Computed values

* gaseous Au(PH3)⁺, singlet, cation of: (phosphine)gold: ωB97X-D3(BJ) Au–P distance 2.242 angstrom